{"formula": "TiNb3Al2C2", "sg": "P3m1", "case": "(0001)-plane biaxial strain: +2.4%", "xc": "DFT-PBEsol", "volume [Å³/atom]": 14.5}